Calculated properties

At the PBEsol ΔSCF on r²SCAN+rVV10 geometries level, a surface Al atom (bonded to 4 O, and to O of the adsorbate; 3.2 Å below the adsorbate-free surface's top heavy atom; one of 2 alike) beside reacted MeCHO (bonded to the surface, from which H2O came loose) on amorphous Al2O3 with a surface OH density of 7.2 nm⁻² (adsorbate coverage of 0.90 per nm²) (remark: one small patch, and a learned potential made the glass; the surface is metastable, as it has a lower form; other products may be lower) shows a core-level Al 2p3/2 binding-energy shift (relative to the substrate's own line) of 0.53 eV.